Task: estimate the r2SCAN-D4//ωB97X-D3(BJ) result for F⁺ fragment ion production via e⁻ + InF₂Cl → InFCl + F⁺ + 2e⁻ in the gas phase (remark: not checked against measurements).
Answer: 0 K thermochemical limit for the reaction 21.88 eV

Q: What does r2SCAN+rVV10 give for GaMe3 adsorbed on Mo(110), with half a layer of O in threefold hollows (2×1) (not dissociated, surface concentration 0.89E14 cm-2) (remark: at best metastable, as a reacted form is lower in r2SCAN+rVV10)?
A: The surface deformation energy is 0.40 eV, the adsorbate distortion energy is 1.03 eV, the interaction energy of the deformed adsorbate and surface is -2.35 eV and the nonlocal correlation contribution to the adsorption energy (dispersion) is -0.54 eV.